Calculated properties

[PBEsol] Y2Ni2Se (space group R-3m): total magnetic moment per atom = 0.1 μ_B/atom
[PBEsol+SOC] L21 GdPd2In: total magnetic moment per atom = 1.8 μ_B/atom